r2SCAN+SOC predicts that CsNdO₂ (space group #166) has a m_e* of 0.54 mₑ.
PBEsol predicts that Cs₆OSe₂ (space group #164) has a m_e* of 0.31 mₑ.